Crystal	Theory	Closest N(ads)–Rh(surf) contact [Å]	Nitrogen–nitrogen bond length in the adsorbate [Å]
N2 adsorbate on Rh(211)	rev-vdW-DF2	1.94	1.12